Calculated properties

Within DFT (PBE), ReMoS3Se (space group No. 6) ((001) plane strained biaxially by +1%) is found to have a calculated band gap of 0.00 eV.
Zr3Al3C5 (space group P63/mmc) (+3% uniaxial strain along [0001]) was studied in DFT (PBE), where its density of electronic states g(E) within roughly 0.4 eV on either side of the Fermi level equals 0.095 states/eV per atom.
Within B3LYP, zinc germanium nitride (space group No. 156) ([11-20] axis strained by +2.4%, remaining dimensions unchanged) (remark: doubtful: the step to a band edge, which was taken from another method's bands, may not hold here) is found to have a calculated band gap of 0.51 eV. Experiment gives unstrained ZnGeN2 (Pna21) a band gap of 3.3 eV (approximate value).
antiperovskite InLa3C was studied in DFT (PBE), where its Poisson's ratio (Hill) equals 0.227, its isotropic aggregate V_P equals 4.125 km/s, its transverse wave speed c_T in a polycrystalline solid equals 2.451 km/s and its elastic Debye temperature θ_D equals 263.1 K.